Simulation summary

Task: estimate the DFT-HSE06 result for a neutral cobalt vacancy defect in Ta₂Co₂AlSb (I4̄2d) (simulation box of 24 atoms).
Answer: calculated widest gap near the Fermi level 0.568 eV and calculated gap between filled and empty levels 0.000 eV

Task: estimate the DFT-r2SCAN result for silicon substituting for antimony (site 3 of 4) in In₃Al₂AsSb₄ (C2) (1 of 12 replaced).
Answer: calculated widest gap near the Fermi level 0.654 eV and calculated gap between filled and empty levels 0.000 eV